Within harmonic transition-state theory on r2SCAN+rVV10//rev-vdW-DF2, the elementary step CH3OH* + * → CH2OH* + H* on Ir(111) (remark: the same calculation in rev-vdW-DF2 missed its lab check on barriers) is found to have a log10 of the forward rate constant in s⁻¹ at 200 °C of 6.5, a log10 of the forward rate constant in s⁻¹ at 300 °C of 7.7, a log10 of the forward rate constant in s⁻¹ at 400 °C of 8.5, a log10 k_b (s⁻¹ per site, unit coverages) at 300 °C of 4.8 and a log10 of the reactive uptake coefficient per gas-surface collision at T = 300 °C of -1.3. the formation of Ta(NH)Cl3* and HCl* from Ta(NH)Cl4* and H* on the nitrogen-terminated (10-11) facet of ε-TaN was studied in harmonic transition-state theory on RPBE//rev-vdW-DF2 (remark: a bond is so stretched that an adsorbate may be little more than its pieces; the barrier may be far too high, as the path may not begin at the reactant's lowest pose; only an estimate, as no saddle converged; a reactant or product has no intact minimum), where its log10 of the forward reaction rate per site in s⁻¹ at unit coverages and 200 °C equals -11.6, its log10 of the forward reaction rate per site in s⁻¹ at unit coverages and 300 °C equals -7.3 and its log10 of the forward reaction rate per site in s⁻¹ at unit coverages and 400 °C equals -4.3. H atom transfer from adsorbed SiHI to the Si-terminated (112) surface of tetragonal MoSi2, leaving SiI* was studied in harmonic transition-state theory on rev-vdW-DF2 (remark: this method missed its lab check on barriers; the surface itself rearranges), where its log10 of the forward rate constant in s⁻¹ at 200 °C equals 7.4, its log10 of the forward rate constant in s⁻¹ at 300 °C equals 8.3, its log10 of the forward rate constant in s⁻¹ at 400 °C equals 9.0 and its log10 k_b (s⁻¹ per site, unit coverages) at 300 °C equals 6.6. Within harmonic transition-state theory on r2SCAN+rVV10//rev-vdW-DF2, the reaction Cu(hfac)2* → Cu(CF3C(O)CC(CF3)O)(hfac)* + H* on Al-terminated θ-CuAl2(001) precovered with 15.9 Al per nm² (1.83 nm² cell, hfac: hexafluoroacetylacetonate) (remark: the same calculation in rev-vdW-DF2 missed its lab check on clean surfaces' barriers; it may split as it lands; only an estimate, as no saddle converged; may be too fast, as any rise to the separated fragments isn't counted) is found to have a log10 of the forward rate constant in s⁻¹ at 200 °C of -10.5, a log10 of the forward rate constant in s⁻¹ at 300 °C of -6.3 and a log10 of the forward rate constant in s⁻¹ at 400 °C of -3.4. decomposition of adsorbed SiCl2(CH3)2 to adsorbed SiCl2CH3 and adsorbed CH3 on the Ru(0001) surface was studied in harmonic transition-state theory on rev-vdW-DF2 (remark: this method missed its lab check on barriers; the path may rise further; only an estimate, as no saddle converged; further bonds break past the saddle), where its log10 of the forward rate constant in s⁻¹ at 200 °C equals 9.5, its log10 of the forward rate constant in s⁻¹ at 300 °C equals 10.0, its log10 of the forward rate constant in s⁻¹ at 400 °C equals 10.3, its log10 k_b (s⁻¹ per site, unit coverages) at 300 °C equals -2.1 and its log10 of the reactive uptake coefficient per gas-surface collision at T = 300 °C equals -0.7. the reaction W((CH3)3CN)2(N(CH3)2)2* → W((CH3)3CN)(N(CH3)2)2* + (CH3)3CN* on Si-terminated tetragonal WSi2(112) was studied in harmonic transition-state theory on optB88-vdW//rev-vdW-DF2 (remark: the same calculation in rev-vdW-DF2 missed its lab check on barriers), where its log10 of the forward rate constant in s⁻¹ at 200 °C equals -7.2, its log10 of the forward rate constant in s⁻¹ at 300 °C equals -3.9, its log10 of the forward rate constant in s⁻¹ at 400 °C equals -1.5, its log10 k_b (s⁻¹ per site, unit coverages) at 300 °C equals -16.1 and its log10 of the reactive uptake coefficient per gas-surface collision at T = 300 °C equals -2.7. Within harmonic transition-state theory on optB88-vdW//rev-vdW-DF2, the decomposition of surface-bound Ta(C2H4)F4 to surface-bound TaF4 and C2H4 on aluminum-terminated Al3Ta(110) (remark: the same calculation in rev-vdW-DF2 missed its lab check on barriers) is found to have a log10 of the forward rate constant in s⁻¹ at 200 °C of 4.9, a log10 of the forward rate constant in s⁻¹ at 300 °C of 6.6, a log10 of the forward rate constant in s⁻¹ at 400 °C of 7.7 and a log10 k_b (s⁻¹ per site, unit coverages) at 300 °C of 8.5. Within harmonic transition-state theory on optB88-vdW//rev-vdW-DF2, the dissociation of adsorbed CHNH into adsorbed CH and NH on Si-terminated ZrSi2(021) (lattice parameters c < a < b) (remark: the same calculation in rev-vdW-DF2 missed its lab check on barriers) is found to have a log10 of the forward rate constant in s⁻¹ at 200 °C of 5.2, a log10 of the forward rate constant in s⁻¹ at 300 °C of 6.6, a log10 of the forward rate constant in s⁻¹ at 400 °C of 7.5 and a log10 k_b (s⁻¹ per site, unit coverages) at 300 °C of -5.0. the reaction Ru(Me-amd)2* → Ru(CH3NC(CH3)NCH2)(Me-amd)* + H* on Al-terminated RuAl(100) (Me-amd: N,N'-dimethylacetamidinate) was studied in harmonic transition-state theory on r2SCAN+rVV10//rev-vdW-DF2 (remark: the same calculation in rev-vdW-DF2 missed its lab check on barriers; the barrier may be too low, as DFT didn't follow the whole path), where its log10 of the forward rate constant in s⁻¹ at 200 °C equals -5.5, its log10 of the forward rate constant in s⁻¹ at 300 °C equals -2.4, its log10 of the forward rate constant in s⁻¹ at 400 °C equals -0.3 and its log10 k_b (s⁻¹ per site, unit coverages) at 300 °C equals -2.3. the formation of cyclo[CH(SiH2)CHCHCHCH]* and H* from cyclo[CH(SiH3)CHCHCHCH]* on the Sc/Si-terminated ScSi(010) slab (bulk axes c < a < b) was studied in harmonic transition-state theory on rev-vdW-DF2 (remark: this method missed its lab check on barriers; the program warned about an electronic state), where its log10 of the forward rate constant in s⁻¹ at 200 °C equals 10.5, its log10 of the forward rate constant in s⁻¹ at 300 °C equals 11.1, its log10 of the forward rate constant in s⁻¹ at 400 °C equals 11.5, its log10 k_b (s⁻¹ per site, unit coverages) at 300 °C equals 9.3 and its log10 of the reactive uptake coefficient per gas-surface collision at T = 300 °C equals 0.0. Within harmonic transition-state theory on rev-vdW-DF2, dissociation of adsorbed cyclo[CH2CH2CH2CH2CH2CH] into cyclo[CH2CH2CH2CH2CHCH]* and H* on W(110) (remark: this method missed its lab check on barriers) is found to have a log10 of the forward rate constant in s⁻¹ at 200 °C of 11.9, a log10 of the forward rate constant in s⁻¹ at 300 °C of 12.0, a log10 of the forward rate constant in s⁻¹ at 400 °C of 12.2 and a log10 k_b (s⁻¹ per site, unit coverages) at 300 °C of 3.5. the elementary step CH3C(CH)CH2* + * → CH3C(CH)CH* + H* on Mo(321) was studied in harmonic transition-state theory on RPBE//rev-vdW-DF2, where its log10 of the forward rate constant in s⁻¹ at 200 °C equals 5.8, its log10 of the forward rate constant in s⁻¹ at 300 °C equals 7.1, its log10 of the forward rate constant in s⁻¹ at 400 °C equals 8.0 and its log10 k_b (s⁻¹ per site, unit coverages) at 300 °C equals 0.9.